DFT results

Mg₁₉OsS₂₀ [No. 47]
functional: r2SCAN+rVV10
shear modulus: 57 GPa
Young's modulus: 140 GPa

CaPd₃ [No. 221]
functional: r²SCAN
shear modulus: 36 GPa
Young's modulus: 96 GPa

Mn₄AlSi₃N₈ [No. 1]
functional: r²SCAN
shear modulus: 87 GPa
Young's modulus: 227 GPa

Th₂Co₁₄B [No. 136]
functional: r²SCAN
shear modulus: 69 GPa
Young's modulus: 182 GPa

Nd₂PmPa₃O₁₂ [No. 70]
functional: r²SCAN
shear modulus: 74 GPa
Young's modulus: 198 GPa

Tl₂Ti₂O₅ [No. 55]
functional: r²SCAN
shear modulus: 36 GPa
Young's modulus: 93 GPa

Pd₂Cu [No. 139]
functional: r²SCAN
shear modulus: 55 GPa
Young's modulus: 148 GPa

Mg2Ti3Se8 [P213]
functional: r2SCAN+rVV10
shear modulus: 21 GPa
Young's modulus: 56 GPa

ZrZnAs₂ [No. 59]
functional: r²SCAN
shear modulus: 53 GPa
Young's modulus: 137 GPa

Ta₃W₂PdSb [No. 139]
functional: r²SCAN
shear modulus: 39 GPa
Young's modulus: 109 GPa

NiCu₂Be₃ [No. 164]
functional: r²SCAN
shear modulus: 79 GPa
Young's modulus: 205 GPa

CsRh4Ge2As [P4/nmm]
functional: r²SCAN
shear modulus: 34 GPa
Young's modulus: 84 GPa

tetragonal MoGe₂
functional: r²SCAN
shear modulus: 152 GPa
Young's modulus: 354 GPa

Hf₃Zr₂TiC₄N₂ [No. 11]
functional: PBEsol
shear modulus: 188 GPa
Young's modulus: 452 GPa

V₂(BF₄)F₆ [No. 1]
functional: r2SCAN+U+rVV10
shear modulus: 8 GPa
Young's modulus: 21 GPa

LuSeCl [No. 59]
functional: r2SCAN+D4
shear modulus: 16 GPa
Young's modulus: 41 GPa

K₄Pd₃Se₂ [No. 164]
functional: r²SCAN
shear modulus: 14 GPa
Young's modulus: 35 GPa

orthorhombic PrCrO₃
functional: r2SCAN+U
shear modulus: 99 GPa
Young's modulus: 253 GPa

CdInO(OH)₂F [No. 8]
functional: r2SCAN+rVV10
shear modulus: 26 GPa
Young's modulus: 70 GPa

Zn₄TiMo₃O₁₂ [No. 8]
functional: r²SCAN
shear modulus: 69 GPa
Young's modulus: 183 GPa

Na₃SF [No. 221]
functional: r²SCAN
shear modulus: 29 GPa
Young's modulus: 70 GPa

TlAsF6 [R-3m]
functional: r²SCAN
shear modulus: 7 GPa
Young's modulus: 19 GPa

YbNi2As2 [P4/nmm]
functional: r²SCAN
shear modulus: 41 GPa
Young's modulus: 110 GPa

ordered Ga₀.₂₅Al₀.₇₅N [No. 156]
functional: r²SCAN
shear modulus: 127 GPa
Young's modulus: 317 GPa